formula & space group & theory & V/N [Å^3/atom] \\
\hline
AlBN$_2$ & Pm & rev-vdW-DF2 & 9.6 \\